LaPtZnAl2 (I4mm)
functional: SevenNet-l3i5 (machine-learned potential)
elastic modulus C44: 18.06 GPa
ν_VRH: 0.408
polycrystalline P-wave velocity: 3.778 km s⁻¹
polycrystalline transverse sound velocity: 1.492 km s⁻¹
Debye temperature from elastic constants: 184.6 K

HfRu2Si2 (I4/mmm)
functional: SevenNet-0 (machine-learned potential)
elastic modulus C44: 0.34 GPa
ν_VRH: 0.457
polycrystalline P-wave velocity: 4.466 km s⁻¹
polycrystalline transverse sound velocity: 1.263 km s⁻¹
Debye temperature from elastic constants: 171.7 K

Au8SF6 (R-3)
functional: PET-MAD-S 1.6 (machine-learned potential)
elastic modulus C44: 12.38 GPa
ν_VRH: 0.445
polycrystalline P-wave velocity: 2.950 km s⁻¹
polycrystalline transverse sound velocity: 0.931 km s⁻¹
Debye temperature from elastic constants: 124.2 K

BeAgVO4 (I-4)
functional: SevenNet-l3i5 (machine-learned potential)
elastic modulus C44: 23.49 GPa
ν_VRH: 0.322
polycrystalline P-wave velocity: 4.857 km s⁻¹
polycrystalline transverse sound velocity: 2.490 km s⁻¹
Debye temperature from elastic constants: 348.6 K